Computed values

Calculations on Sc6PdBi2 in No. 189 with DFT (r2SCAN) yield a plasma frequency of 2.19 eV, a root mean square (RMS) electron velocity on the Fermi surface of 2.48 ×10⁵ m/s, a ρ_0 × λ of 26.7 ×10⁻¹⁶ Ω m², a smallest principal plasma frequency of 1.49 eV, a highest plasma frequency ω_p in any direction of 3.16 eV and a resistivity scaling figure of merit ρλ for the best axis of 13.6 ×10⁻¹⁶ Ω m².
Calculations on CaFeSi in P4/nmm with DFT (r2SCAN) yield a plasma frequency of 1.30 eV, a root mean square (RMS) electron velocity on the Fermi surface of 3.65 ×10⁵ m/s, a ρ_0 × λ of 110 ×10⁻¹⁶ Ω m², a smallest principal plasma frequency of 0.37 eV, a highest plasma frequency ω_p in any direction of 1.57 eV and a resistivity scaling figure of merit ρλ for the best axis of 76.3 ×10⁻¹⁶ Ω m².
With DFT (r2SCAN), we obtain for HfZrAs in No. 189 a plasma frequency of 2.28 eV, a root mean square (RMS) electron velocity on the Fermi surface of 3.04 ×10⁵ m/s, a ρ_0 × λ of 30.7 ×10⁻¹⁶ Ω m², a smallest principal plasma frequency of 1.89 eV, a highest plasma frequency ω_p in any direction of 2.45 eV and a resistivity scaling figure of merit ρλ for the best axis of 27.0 ×10⁻¹⁶ Ω m².
With DFT (r2SCAN), we obtain for ZnGa2Bi2 in No. 127 a plasma frequency of 7.21 eV, a root mean square (RMS) electron velocity on the Fermi surface of 10.3 ×10⁵ m/s, a ρ_0 × λ of 10.4 ×10⁻¹⁶ Ω m², a smallest principal plasma frequency of 7.11 eV, a highest plasma frequency ω_p in any direction of 7.26 eV and a resistivity scaling figure of merit ρλ for the best axis of 10.4 ×10⁻¹⁶ Ω m².
Calculations on NiCu4Zn4 in I4/mmm with DFT (r2SCAN) yield a plasma frequency of 7.69 eV, a root mean square (RMS) electron velocity on the Fermi surface of 9.06 ×10⁵ m/s, a ρ_0 × λ of 7.85 ×10⁻¹⁶ Ω m², a smallest principal plasma frequency of 7.59 eV, a highest plasma frequency ω_p in any direction of 7.89 eV and a resistivity scaling figure of merit ρλ for the best axis of 7.84 ×10⁻¹⁶ Ω m².
With DFT (r2SCAN), we obtain for Sr3Zn3Si2 in No. 63 a plasma frequency of 2.15 eV, a root mean square (RMS) electron velocity on the Fermi surface of 3.28 ×10⁵ m/s, a ρ_0 × λ of 37.5 ×10⁻¹⁶ Ω m², a smallest principal plasma frequency of 1.68 eV, a highest plasma frequency ω_p in any direction of 2.81 eV and a resistivity scaling figure of merit ρλ for the best axis of 22.5 ×10⁻¹⁶ Ω m².
Calculations on Nb5Co4P4 in No. 87 with DFT (r2SCAN) yield a plasma frequency of 2.24 eV, a root mean square (RMS) electron velocity on the Fermi surface of 2.33 ×10⁵ m/s, a ρ_0 × λ of 25.0 ×10⁻¹⁶ Ω m², a smallest principal plasma frequency of 2.12 eV, a highest plasma frequency ω_p in any direction of 2.46 eV and a resistivity scaling figure of merit ρλ for the best axis of 20.2 ×10⁻¹⁶ Ω m².
Calculations on Hf3Zr3FeGa2 in No. 189 with DFT (r2SCAN) yield a plasma frequency of 3.08 eV, a root mean square (RMS) electron velocity on the Fermi surface of 2.76 ×10⁵ m/s, a ρ_0 × λ of 17.3 ×10⁻¹⁶ Ω m², a smallest principal plasma frequency of 1.72 eV, a highest plasma frequency ω_p in any direction of 4.74 eV and a resistivity scaling figure of merit ρλ for the best axis of 8.73 ×10⁻¹⁶ Ω m².